Relaxed structures from a DFT study of an As dangling bond (backed by one Al, one Ga and one In) near the interface of Al2O3 on As-terminated In0.5Ga0.5As(001)

They can include metastable forms and reference structures, such as a clean host or a free molecule. Learned potentials proposed many of the starting structures, and made any amorphous part.

A reaction's end (Al58As56Ga24H7In24NO81), relaxed in r2SCAN:
251
Lattice="11.849 0 0 0 11.7451 0 -0.5169 -0.4714 31.2563" pbc="T T T"
As 3.467 3.557 0.082
H 4.986 5.855 0.057
As 1.898 1.649 0.339
As 7.937 1.98 0.276
As 8.158 7.666 0.307
As 10.642 4.783 0.413
As 0.725 6.391 0.501
As 3.644 9.571 0.633
H 6.066 4.916 0.724
As 9.631 9.641 0.654
In 5.81 3.268 1.567
In 5.873 8.653 1.632
In 11.694 2.789 1.748
Ga 8.474 11.693 1.729
Ga 2.635 5.268 1.841
Ga 3.046 11.666 1.766
Ga 9.053 5.884 1.945
In 11.789 8.56 1.861
As 4.218 6.967 3.029
As 10.114 1.22 3.151
As 4.428 1.435 3.171
As 1.523 10.179 3.186
As 7.566 4.317 3.253
As 7.318 10.112 3.279
As 1.389 4.018 3.476
As 10.242 7.277 3.531
Ga 2.895 8.559 4.539
Ga 8.824 2.767 4.681
In 5.822 5.668 4.681
In 11.716 11.532 4.696
Ga 2.95 2.648 4.759
Ga 8.743 8.708 4.81
In 5.782 11.62 4.758
In 11.762 5.659 4.886
As 4.184 10.055 6.117
As 1.5 1.23 6.182
As 7.449 1.315 6.173
As 4.252 4.198 6.191
As 1.563 7.2 6.167
As 7.356 7.189 6.187
As 10.131 10.142 6.24
As 10.125 4.182 6.255
Ga 2.885 5.694 7.618
Ga 8.73 5.71 7.643
In -0.094 8.626 7.65
Ga 2.837 11.501 7.637
In -0.066 2.731 7.666
In 5.84 2.748 7.676
In 5.787 8.665 7.665
Ga 8.777 11.615 7.67
As 4.213 1.254 9.102
As 10.148 1.302 9.126
As 1.502 4.257 9.095
As 7.388 4.262 9.142
As 4.204 7.155 9.104
As 10.112 7.17 9.104
As 1.481 10.088 9.146
As 7.402 10.146 9.113
Ga 2.856 2.771 10.54
Ga 8.786 2.791 10.554
In -0.161 5.669 10.565
In 5.759 5.707 10.615
Ga 2.835 8.584 10.58
Ga 8.756 8.675 10.577
In -0.12 11.576 10.596
In 5.82 11.582 10.626
As 1.45 1.368 12.012
As 7.419 1.384 12.043
As 1.415 7.14 12.029
As 7.361 7.207 12.03
As 4.237 10.028 12.018
As 4.176 4.21 12.082
As 10.13 4.188 12.075
As 10.128 10.136 12.068
Ga 2.844 -0.177 13.321
Ga 8.707 5.694 13.423
Ga 8.811 -0.039 13.498
Ga 2.716 5.642 13.503
In -0.14 8.628 13.528
In -0.117 2.766 13.622
In 5.844 2.819 13.578
In 5.804 8.618 13.622
As 4.175 1.234 14.805
As 1.464 10.24 14.829
As 4.044 7.096 14.947
As 10.009 7.128 14.891
As 7.46 10.259 14.906
As 7.352 4.412 15.067
As 10.162 1.328 15.163
As 1.423 4.232 15.164
Ga 2.879 8.843 16.278
Ga 8.825 8.772 16.333
In 5.663 -0.215 16.371
Ga 2.808 2.502 16.423
Ga 8.726 2.926 16.472
In 11.555 5.772 16.501
In -0.06 -0.248 16.63
In 5.549 5.705 16.596
As 0.789 7.961 17.514
As 6.609 7.971 17.506
H 8.437 0.332 17.751
As 2.141 0.574 17.804
As 7.331 1.37 17.76
As 4.568 3.504 17.782
As 4.691 9.599 17.865
As 10.679 9.451 17.95
As 9.968 4.525 18.239
H 1.124 7.678 18.965
Al 2.982 3.981 19.423
O 9.594 -0.241 19.732
O 1.376 4.687 19.72
Al -0.192 3.761 19.843
O 6.859 5.914 19.817
O -0.024 1.974 19.946
Al 6.901 7.866 19.901
Al 8.614 5.732 19.969
Al 1.558 1.081 20.082
Al 7.444 1.768 20.184
O 6.923 9.638 20.177
O 4.504 0.397 20.295
O 8.75 7.508 20.398
Al 10.384 1.06 20.485
O 9.115 2.345 20.511
O 3.788 5.199 20.538
Al 8.31 10.692 20.514
O 2.714 2.536 20.648
Al 5.6 10.849 20.585
Al 4.484 2.014 20.727
O 6.09 2.834 20.69
O 7.103 0.191 20.934
Al 5.448 5.772 20.859
Al 2.09 5.88 21.004
O 5.422 7.541 21.056
O 1.125 -0.085 21.289
O 2.593 7.559 21.369
O 0.34 6.431 21.547
O 11.115 3.884 21.567
O 8.72 4.984 21.601
Al 9.821 8.277 21.652
O -0.339 8.94 21.831
O 9.098 9.901 21.885
Al 9.306 3.342 21.999
Al 4.108 8.348 21.968
O 4.698 10.064 21.973
O 10.484 0.747 22.265
Al 6.158 3.364 22.445
O 6.213 5.163 22.389
Al 1.04 7.886 22.356
Al 0.621 10.44 22.372
O 4.394 2.701 22.469
O 1.939 4.804 22.464
O 7.769 2.577 22.634
Al 0.136 5.036 22.586
Al 2.684 3.241 22.693
Al 7.902 5.931 22.915
O 9.288 7.188 22.982
O 1.897 9.421 23.02
Al 9.712 10.885 23.224
Al 11.387 1.869 23.311
O 1.212 2.458 23.268
Al 4.759 11.01 23.533
O 5.857 0.778 23.726
O 10.064 3.01 23.655
O 4.071 7.734 23.67
O 11.393 10.761 23.838
O 8.455 0.08 24.019
Al 7.426 1.527 24.024
O 1.186 7.305 24.045
O 3.502 0.536 24.063
O 7.078 7.122 24.159
O 6.099 3.168 24.296
O 11.371 5.203 24.263
O 6.107 10.05 24.322
Al 4.598 1.973 24.404
O 8.275 4.886 24.393
Al 2.549 8.563 24.525
O 9.033 9.488 24.512
O 3.2 3.349 24.571
Al 8.786 7.765 24.6
Al 5.385 7.2 24.709
O 3.721 9.985 24.808
Al 9.921 4.298 24.877
Al 7.681 10.491 24.936
O -0.058 1.442 24.993
Al 6.656 4.618 25.129
Al 1.491 2.455 25.152
O 5.114 5.505 25.232
Al 0.776 6.057 25.27
Al -0.16 -0.235 25.411
Al 2.984 -0.269 25.626
O 7.823 1.671 25.846
Al 3.583 4.666 25.773
O 2.449 5.946 25.842
Al 5.29 9.873 25.931
O 9.507 7.032 25.968
O 1.309 10.824 26.041
O 0.926 3.786 26.145
O 2.441 1.357 26.183
O 4.9 2.021 26.237
O 5.339 8.117 26.228
O 2.173 8.485 26.283
O 9.813 3.468 26.432
O 10.298 0.077 26.504
Al 9.462 1.684 26.611
O 7.076 10.271 26.567
Al 6.493 2.338 26.827
O 6.762 4.1 26.785
O 0.268 6.723 26.846
O 4.399 11.149 26.802
Al 10.577 7.559 27.223
O 11.119 9.272 27.29
O 3.417 3.904 27.415
Al 2.12 7.002 27.388
Al 1.11 9.564 27.361
Al 3.442 2.09 27.461
Al 1.087 3.725 27.894
Al 5.191 7.622 27.934
O 3.81 6.545 28.017
Al 10.552 10.838 28.007
Al 7.619 10.043 28.248
Al 9.65 3.734 28.292
O 9.286 1.968 28.369
O 1.742 2.131 28.444
Al 6.68 4.818 28.403
O 6.521 6.566 28.445
O 8.3 8.482 28.415
O 6.783 2.1 28.524
O 11.325 4.136 28.632
O 0.33 11.157 28.563
Al 4.698 11.254 28.561
O 1.653 5.355 28.661
O 1.762 8.437 28.654
O 4.681 9.15 28.697
O 8.973 11.142 28.719
O 4.351 1.334 28.821
O 8.41 4.921 28.777
O 10.315 6.774 28.82
Al 3.571 5 28.968
O 2.901 11.02 29.036
O 6.472 11.218 28.962
Al 8.387 6.861 29.092
Al 1.556 0.51 29.239
Al 7.905 0.843 29.224
O 5.276 4.12 29.231
Al -0.108 5.745 29.34
Al 3.065 9.294 29.532
Al 5.453 2.377 29.769
H 4.531 6.771 30.471
H 9.497 9.373 30.465
N 3.921 5.973 30.651
H 3.122 6.368 31.15

A reaction's end (Al58As56Ga24H7In24NO81), relaxed in r2SCAN:
251
Lattice="11.849 0 0 0 11.7451 0 -0.5169 -0.4714 31.2563" pbc="T T T"
H 7.639 4.68 0.01
H 5 6.072 0.048
As 3.566 3.607 0.178
As 7.901 1.957 0.288
As 8.207 7.711 0.278
As 1.984 1.647 0.403
As 10.654 4.764 0.417
As 0.727 6.368 0.489
As 3.591 9.535 0.64
As 9.667 9.664 0.655
In 5.854 8.62 1.497
In 11.746 2.785 1.746
Ga 8.485 11.668 1.736
In 5.669 2.879 1.761
Ga 2.667 5.334 1.83
Ga 2.974 11.578 1.786
Ga 9.076 5.914 1.919
In 11.788 8.52 1.858
As 4.205 7.006 3.017
As 10.103 1.238 3.121
As 7.428 4.355 3.119
As 1.461 10.149 3.22
As 7.285 10.065 3.228
As 4.311 1.243 3.314
As 1.414 4.046 3.463
As 10.228 7.266 3.546
Ga 2.865 8.552 4.548
Ga 8.738 2.777 4.571
In 5.752 5.677 4.67
In 11.658 11.533 4.702
Ga 2.893 2.654 4.8
Ga 8.705 8.701 4.787
In 5.81 11.504 4.821
In 11.748 5.633 4.885
As 7.429 1.319 6.142
As 1.452 1.213 6.192
As 4.228 4.186 6.201
As 10.047 4.164 6.188
As 1.536 7.184 6.169
As 7.323 7.171 6.164
As 4.147 10.009 6.154
As 10.089 10.125 6.235
In 11.709 2.724 7.635
Ga 2.851 5.68 7.623
Ga 8.695 5.695 7.619
In -0.124 8.615 7.643
Ga 2.807 11.489 7.645
In 5.818 2.729 7.67
In 5.762 8.62 7.681
Ga 8.751 11.616 7.656
As 4.186 1.243 9.096
As 10.115 1.29 9.124
As 1.449 4.238 9.069
As 7.364 4.249 9.131
As 4.173 7.124 9.117
As 10.079 7.153 9.085
As 1.45 10.073 9.144
As 7.372 10.138 9.095
Ga 2.817 2.759 10.524
Ga 8.759 2.783 10.549
In 5.738 5.684 10.62
In 11.658 5.66 10.555
Ga 2.808 8.57 10.578
Ga 8.73 8.666 10.56
In -0.145 11.567 10.593
In 5.795 11.57 10.619
As 1.426 1.358 12.006
As 7.395 1.373 12.033
As 1.389 7.125 12.019
As 7.341 7.197 12.019
As 4.214 10.017 12.008
As 4.145 4.189 12.071
As 10.108 4.176 12.065
As 10.102 10.123 12.055
Ga 2.826 -0.185 13.313
Ga 8.689 5.684 13.414
Ga 8.789 -0.049 13.49
Ga 2.695 5.629 13.494
In -0.162 8.618 13.518
In -0.136 2.76 13.618
In 5.823 2.806 13.573
In 5.786 8.613 13.613
As 4.161 1.22 14.799
As 1.443 10.229 14.813
As 4.026 7.089 14.929
As 9.991 7.118 14.881
As 7.44 10.254 14.9
As 7.338 4.403 15.055
As 10.143 1.318 15.153
As 1.408 4.223 15.155
Ga 2.868 8.84 16.262
Ga 8.805 8.761 16.321
In 5.648 -0.221 16.377
Ga 2.803 2.497 16.417
Ga 8.711 2.918 16.47
In 11.544 5.767 16.492
In 5.535 5.705 16.578
In -0.073 11.491 16.619
As 0.777 7.957 17.5
As 6.596 7.964 17.5
H 8.431 0.326 17.753
As 2.132 0.559 17.784
As 7.323 1.363 17.771
As 4.572 3.512 17.753
As 10.662 9.444 17.932
As 4.672 9.585 17.855
As 9.974 4.52 18.239
H 1.108 7.672 18.952
Al 3.006 3.98 19.416
O 9.621 -0.229 19.728
O 1.4 4.693 19.719
Al -0.171 3.773 19.842
O 6.876 5.92 19.816
O -0.006 1.988 19.939
Al 6.917 7.874 19.895
Al 8.63 5.738 19.969
Al 1.576 1.092 20.062
Al 7.457 1.773 20.197
O 6.943 9.65 20.163
O 4.538 0.393 20.3
O 8.768 7.516 20.39
Al 10.407 1.071 20.485
O 9.131 2.351 20.518
O 3.812 5.201 20.531
Al 8.339 10.698 20.505
O 2.744 2.524 20.588
Al 5.638 10.86 20.617
O 6.092 2.827 20.703
Al 4.487 2.005 20.75
Al 5.467 5.78 20.86
O 7.138 0.194 20.955
Al 2.119 5.883 20.999
O 5.447 7.551 21.06
O 1.145 -0.065 21.28
O 2.625 7.563 21.361
O 0.367 6.439 21.539
O 11.137 3.895 21.566
O 8.739 4.993 21.602
Al 9.843 8.283 21.645
O -0.314 8.954 21.806
O 9.121 9.906 21.877
Al 9.328 3.352 22.004
Al 4.133 8.358 21.976
O 4.733 10.072 21.993
O 10.514 0.752 22.265
Al 1.069 7.907 22.324
O 6.229 5.168 22.389
Al 0.644 10.455 22.359
O 4.391 2.715 22.48
Al 6.167 3.37 22.454
O 1.967 4.826 22.472
O 7.786 2.593 22.64
Al 0.16 5.047 22.584
Al 2.713 3.285 22.783
Al 7.917 5.936 22.919
O 9.299 7.199 22.977
O 1.938 9.444 22.988
Al 9.734 10.888 23.219
Al 11.418 1.875 23.315
O 1.236 2.484 23.293
Al 4.778 11.022 23.553
O 5.876 0.794 23.731
O 10.093 3.017 23.658
O 4.093 7.745 23.68
O 11.414 10.745 23.833
O 8.48 0.089 24.011
Al 7.451 1.535 24.024
O 1.188 7.359 24.02
O 3.524 0.55 24.096
O 7.09 7.124 24.165
O 6.112 3.179 24.303
O 11.39 5.221 24.262
O 6.131 10.067 24.337
Al 4.621 1.982 24.437
O 8.295 4.891 24.396
Al 2.572 8.588 24.509
O 9.051 9.498 24.504
O 3.227 3.356 24.612
Al 8.795 7.776 24.596
Al 5.4 7.212 24.738
O 3.744 9.997 24.818
Al 9.945 4.304 24.884
Al 7.709 10.507 24.94
O -0.028 1.41 24.981
Al 6.671 4.632 25.135
Al 1.502 2.43 25.192
O 5.124 5.514 25.247
Al 0.755 6.145 25.241
Al -0.145 -0.259 25.412
Al 3.012 -0.265 25.656
O 7.853 1.676 25.842
Al 3.591 4.688 25.817
O 2.405 5.918 25.809
Al 5.325 9.877 25.948
O 9.52 7.053 25.965
O 1.331 10.816 26.051
O 2.463 1.348 26.232
O 0.917 3.721 26.193
O 4.923 2.028 26.264
O 5.382 8.13 26.256
O 2.198 8.468 26.262
O 9.836 3.472 26.438
O 10.321 0.081 26.509
Al 9.489 1.688 26.618
O 7.115 10.289 26.573
Al 6.526 2.34 26.827
O 6.794 4.101 26.785
O 0.26 6.77 26.827
O 4.427 11.143 26.823
Al 10.568 7.599 27.233
O 11.151 9.302 27.301
Al 1.143 9.534 27.34
Al 2.13 6.977 27.372
Al 3.466 2.1 27.504
O 3.419 3.915 27.453
Al 1.137 3.734 27.921
O 3.844 6.524 27.894
Al 5.207 7.613 27.977
Al 10.596 10.87 28.028
Al 7.665 10.037 28.244
Al 9.694 3.733 28.298
O 9.322 1.967 28.38
Al 6.718 4.825 28.399
O 6.576 6.572 28.428
O 8.38 8.483 28.383
O 6.825 2.068 28.514
O 1.798 2.151 28.516
O 1.659 5.407 28.632
O 1.79 8.426 28.638
O 0.35 11.206 28.609
Al 4.725 11.226 28.585
O 11.362 4.137 28.661
O 4.699 9.152 28.72
O 9.008 11.142 28.734
O 4.384 1.317 28.848
O 8.451 4.92 28.771
O 10.344 6.783 28.82
Al 3.654 5.084 28.994
O 6.507 11.19 28.98
Al 8.421 6.861 29.07
O 2.931 11.009 29.07
Al 7.934 0.823 29.231
O 5.325 4.093 29.216
Al 1.603 0.517 29.284
Al -0.073 5.765 29.317
Al 3.081 9.268 29.544
Al 5.505 2.361 29.751
H 9.534 9.417 30.47
N 3.888 5.973 30.578
H 3.149 6.502 31.025
H 6.625 4.761 31.166

A reaction's end (Al58As56Ga24H7In24NO81), relaxed in r2SCAN:
251
Lattice="11.849 0 0 0 11.7451 0 -0.5169 -0.4714 31.2563" pbc="T T T"
As 4.144 4.496 0.054
As 0.987 0.644 0.244
As 8.214 7.643 0.295
As 8.053 1.543 0.438
H 7.825 3.824 0.407
As 10.708 4.687 0.435
H 5.145 5.604 0.357
As 0.725 6.333 0.488
As 3.548 9.284 0.572
As 9.755 9.529 0.699
In 5.85 8.617 1.546
In 11.803 2.584 1.63
Ga 2.699 11.346 1.617
In 5.899 2.514 1.723
Ga 2.677 5.487 1.873
Ga 9.114 5.818 1.941
In -0.023 8.428 1.916
Ga 8.674 11.447 1.891
As 4.132 1.136 3.086
As 7.44 4.237 3.122
As 4.233 7.026 3.121
As 10.163 1.197 3.224
As 1.456 3.958 3.323
As 1.472 10.001 3.33
As 7.297 9.973 3.298
As 10.224 7.178 3.573
Ga 8.754 2.683 4.622
Ga 2.902 2.599 4.724
In 5.768 5.576 4.667
Ga 2.879 8.483 4.667
In 5.715 11.51 4.7
In -0.062 5.506 4.818
Ga 8.697 8.595 4.842
In 11.688 11.47 4.755
As 7.369 1.236 6.121
As 1.497 1.169 6.19
As 4.225 4.096 6.184
As 10.077 4.1 6.193
As 1.516 7.065 6.19
As 7.321 7.067 6.194
As 4.172 9.996 6.174
As 10.091 10.044 6.253
In -0.123 2.654 7.635
Ga 2.848 5.588 7.629
Ga 8.718 5.619 7.635
Ga 8.72 11.537 7.638
In 5.809 2.656 7.676
In -0.126 8.528 7.655
In 5.771 8.566 7.678
Ga 2.826 11.452 7.667
As 4.19 1.19 9.132
As 10.097 1.224 9.1
As 1.451 4.164 9.092
As 7.365 4.18 9.13
As 4.168 7.066 9.103
As 10.079 7.086 9.111
As 1.45 10.013 9.136
As 7.369 10.071 9.112
Ga 2.815 2.7 10.549
Ga 8.759 2.718 10.547
In 5.739 5.632 10.607
In 11.663 5.597 10.571
Ga 2.807 8.513 10.576
Ga 8.729 8.607 10.575
In -0.157 11.508 10.574
In 5.798 11.506 10.638
As 1.41 1.296 12.009
As 7.395 1.32 12.044
As 1.39 7.075 12.03
As 7.33 7.142 12.026
As 4.205 9.959 12.022
As 4.146 4.146 12.076
As 10.101 4.117 12.074
As 10.099 10.076 12.06
Ga 2.814 11.509 13.321
Ga 8.683 5.635 13.416
Ga 8.79 -0.096 13.498
Ga 2.698 5.58 13.504
In -0.163 8.577 13.518
In -0.14 2.705 13.625
In 5.819 2.762 13.575
In 5.778 8.556 13.624
As 4.148 1.183 14.803
As 1.432 10.187 14.828
As 9.983 7.08 14.876
As 7.433 10.209 14.901
As 4.021 7.033 14.952
As 7.328 4.36 15.063
As 10.14 1.274 15.168
As 1.403 4.175 15.164
Ga 8.8 8.722 16.323
Ga 2.858 8.795 16.266
Ga 2.786 2.445 16.431
In 5.639 11.482 16.371
Ga 8.707 2.881 16.471
In 11.537 5.735 16.484
In 5.542 5.662 16.606
In -0.08 11.451 16.639
As 0.765 7.919 17.511
As 6.584 7.943 17.506
H 8.417 0.29 17.75
As 2.123 0.523 17.815
As 7.313 1.329 17.765
As 4.547 3.462 17.792
As 10.649 9.403 17.942
As 4.651 9.555 17.853
As 9.951 4.518 18.234
H 1.09 7.625 18.962
Al 2.977 4.012 19.421
O 9.612 -0.214 19.721
O 1.378 4.723 19.718
Al -0.19 3.793 19.84
O 6.856 5.945 19.826
O -0.016 2.007 19.939
Al 6.901 7.899 19.902
Al 8.611 5.759 19.955
Al 1.556 1.102 20.079
Al 7.463 1.782 20.181
O 6.923 9.679 20.159
O 4.544 0.429 20.279
O 8.751 7.536 20.395
Al 10.395 1.088 20.48
O 9.126 2.372 20.507
O 3.797 5.236 20.521
Al 8.328 10.716 20.5
O 2.713 2.555 20.631
Al 5.633 10.898 20.635
Al 4.499 2.058 20.677
O 6.119 2.861 20.672
Al 5.45 5.813 20.871
O 7.138 0.217 20.968
Al 2.105 5.917 21.006
O 5.437 7.582 21.081
O 1.12 -0.051 21.297
O 2.616 7.592 21.385
O 11.127 3.923 21.561
O 8.73 5.011 21.582
O 0.364 6.461 21.561
Al 9.829 8.305 21.65
O -0.327 8.96 21.835
O 9.106 9.927 21.875
Al 9.317 3.371 21.996
Al 4.122 8.395 21.992
O 4.717 10.115 22.006
O 10.484 0.779 22.259
O 4.407 2.735 22.434
Al 6.168 3.382 22.426
O 6.224 5.19 22.394
Al 1.062 7.918 22.369
Al 0.619 10.468 22.376
O 1.968 4.829 22.457
O 7.783 2.603 22.64
Al 0.165 5.056 22.59
Al 2.7 3.255 22.674
Al 7.919 5.962 22.893
O 9.269 7.23 22.981
O 1.912 9.466 23.02
Al 9.702 10.914 23.219
Al 11.406 1.892 23.301
O 1.224 2.494 23.258
O 10.091 3.04 23.642
Al 4.766 11.061 23.572
O 4.082 7.797 23.697
O 5.863 0.82 23.76
O 11.378 10.785 23.827
O 8.457 0.11 24.029
Al 7.438 1.563 24.039
O 3.509 0.612 24.099
O 1.216 7.35 24.06
O 7.067 7.111 24.211
O 6.096 3.216 24.273
O 8.312 4.914 24.343
O 11.4 5.249 24.266
Al 4.619 2.032 24.436
O 6.106 10.09 24.36
Al 2.56 8.638 24.54
O 9.02 9.51 24.506
O 3.208 3.38 24.562
Al 8.778 7.786 24.615
Al 5.37 7.254 24.763
O 3.736 10.061 24.841
Al 9.948 4.331 24.856
O -0.03 1.467 24.979
Al 6.666 4.691 25.044
Al 7.686 10.523 24.954
Al 1.505 2.481 25.156
O 5.102 5.542 25.261
Al 0.8 6.113 25.288
Al -0.159 -0.205 25.393
Al 2.992 -0.193 25.653
Al 3.563 4.694 25.755
O 7.824 1.7 25.865
O 2.474 6.009 25.895
O 1.336 10.85 25.936
O 9.511 7.071 25.985
Al 5.287 9.941 25.984
O 0.926 3.818 26.138
O 2.44 1.418 26.254
O 4.92 2.132 26.281
O 5.288 8.178 26.274
O 2.196 8.543 26.289
O 9.836 3.497 26.407
O 10.298 0.122 26.481
Al 9.469 1.719 26.617
O 7.089 10.294 26.587
O 6.886 4.165 26.682
O 0.279 6.793 26.85
Al 6.531 2.422 26.862
O 4.403 11.249 26.853
Al 10.589 7.633 27.223
O 11.131 9.337 27.25
Al 1.117 9.661 27.327
O 3.305 3.942 27.397
Al 2.119 7.1 27.427
Al 3.458 2.138 27.535
Al 1.131 3.764 27.889
Al 5.187 7.737 28.007
Al 10.601 10.902 27.996
Al 9.689 3.795 28.242
Al 6.746 5.035 28.188
O 3.799 6.667 28.194
Al 7.678 10.119 28.252
O 9.325 2.032 28.375
O 6.616 6.754 28.358
O 8.437 8.594 28.442
O 0.445 11.217 28.37
Al 4.742 -0.339 28.624
O 1.79 2.204 28.592
O 6.865 2.216 28.572
O 11.354 4.192 28.609
O 1.771 8.568 28.636
O 8.454 5.023 28.694
O 1.653 5.433 28.653
O 4.716 9.28 28.73
O 9.028 11.219 28.719
O 10.365 6.846 28.832
O 6.529 -0.427 28.935
O 4.456 1.529 28.909
O 5.294 4.365 28.906
Al 3.556 5.031 28.886
Al 8.464 6.967 29.091
O 2.99 11.159 29.18
Al 1.531 0.541 29.347
Al 7.932 0.883 29.252
Al -0.081 5.794 29.32
Al 3.085 9.381 29.545
Al 5.566 2.749 29.736
H 7.724 4.154 30.34
H 9.54 9.411 30.525
N 6.898 3.839 30.858
H 6.438 4.676 31.209
